Calculated properties

RuS2 (space group P63/mmc) by TPSS (remark: doubtful: it includes the strain energy of another functional's geometry) → energy relative to the pyrite structure 398.6 meV/atom
ruthenium diselenide (space group P63/mmc, No. 194) by LDA (remark: doubtful: it includes the strain energy of another functional's geometry) → energy relative to the pyrite structure 385.8 meV/atom